DFT results

Task: estimate the r²SCAN+rVV10 result for an adsorbed magnesium cluster of 5 atoms on clean ZrN(100) (lowest flat-lying form).
Answer: minimum Mg–Mg distance within the cluster 3.14 Å, d_min(N_surf) 2.20 Å, m_s of the cluster (Hirshfeld, net) 0.4 Bohr magnetons and adhesion energy from a single-point free-cluster reference at the supported geometry (positive if bound) 7.80 eV